DFT results

Within r2SCAN, Ba3AlSb2SO8 in P-1, no. 2 (close pair) is found to have a minimum distance between the two sulfur atoms of 2.872 Å.
Ca3Mn6S2I16 in P1, no. 1 (far pair) was studied in r2SCAN+rVV10, where its minimum distance between the two sulfur atoms equals 4.724 Å.